| Compound | Symmetry | Method | Remark | Result |
|---|---|---|---|---|
| HfVO₄ | I4₁/a, #88 | r2SCAN meta-GGA | - | E_f -3.2 eV atom⁻¹ |
| Sc₃MgH₆ | R3̄m, #166 | r2SCAN meta-GGA | the crystal is unstable | ΔE for H₂ release 0.05 eV per molecule |